rev-vdW-DF2 predicts that the band of the O-H stretch of hydrogen-bonded OH bonded to Si (the 2nd highest in wavenumber of 3 such; one mode per cell) at the reacting site before the step O-H* + (O)2Hf(NEtMe)2* → (O)3Hf(NEtMe)* + HNEtMe (earlier: Hf(NEtMe)4 binds at O-H and loses NEtMe as HNEtMe, then the grafted group loses NEtMe as HNEtMe to another O-H) on amorphous SiO₂ with a surface OH density of 4.1 nm⁻² (1.5 nm² per periodic cell) (remark: such values missed their lab check in r2SCAN+rVV10; one small patch, and a learned potential made the glass) has a harmonic wavenumber of 3442 cm-1.